DFT results

Y4Ir2Ga [#166] by r2SCAN -> number of 4p electrons per gallium atom in filled states 2.4, occupied Ga 4p band center relative to the Fermi level -2.10 eV
Au4In [#74] by r2SCAN -> mean Au Bader volume 19.3 Å^3, mean In Bader volume 15.6 Å^3
CsTlMn2Cl6 [#15] by r2SCAN+U+rVV10 shifted to the HSE06 gap -> n(0) 1.76, electronic contribution to the dielectric constant 3.10, real refractive index (589 nm) 1.79, birefringence in the long-wavelength limit 0.032, 589 nm birefringence 0.034, Vd 31
Sc7Ru2Te2 [Imm2] by r2SCAN -> elastic constant C44 39.8 GPa, elastic constant C55 45.2 GPa, elastic constant C66 45.8 GPa